| Formula | System | Method | Remark | Result |
|---|---|---|---|---|
| hfac (hexafluoroacetylacetonate) H-loss step Rh(hfac)(CO)₂* → Rh(CF₃C(O)CC(CF₃)O)(CO)₂* + H* on Rh(211) precovered with 4.5 Si per nm² | 1.78 nm² cell, hfac: hexafluoroacetylacetonate | harmonic transition-state theory on RPBE//rev-vdW-DF2 | may be too fast, as any rise to the separated fragments isn't counted | log10 of the forward rate coefficient in s⁻¹ at 200 °C 4.0; log10 of the forward rate coefficient in s⁻¹ at 300 °C 5.5; log10 of the forward rate coefficient in s⁻¹ at 400 °C 6.6; common logarithm of the reaction probability per molecule striking the surface from the gas at 300 °C -10.5 |
| (0001) face of ruthenium with 25% of its hcp hollows filled by oxygen in a 2×2 superstructure | surface Ru atom (bonded to H, O and 9 Ru, and to O of the adsorbate; 1.1 Å below the adsorbate-free surface's top heavy atom) beside the adsorbed product of the step MeOH → OMe* + H* (MeOH dissociates at a bond to H), θ = 0.99 nm⁻² | RPBE ΔSCF on r²SCAN+rVV10 geometries | the product may have lower forms | Ru 3d5/2 binding energy (referenced to the Fermi level, calibrated to one measured line) 280.25 eV; Ru 3d5/2 chemical shift referenced to the substrate's own Ru 3d5/2 line 0.25 eV |
| Al(CH₃CH(CH₂)CH₃)2F* ⟶ Al(CH₃CH(CH₂)CH₃)2* + F* over Al-terminated D023-ZrAl₃(110) | - | r²SCAN+rVV10//rev-vdW-DF2 | this method puts whole depositions too far uphill | ΔE_rxn (species adsorbed separately) 0.22 eV |
| diethylzinc on bare IrO₂(110) | coverage 0.83 per nm², reacted: split into ZnC2H5 (on Ir and O) and C2H5 (on Ir), 1 Zn-C bond opened | rev-vdW-DF2 | the same calculation in r2SCAN+rVV10 missed its lab check; the thin slab distorts; other products may be lower | E_ads for reactive adsorption from the gas phase (negative if exothermic) -3.51 eV |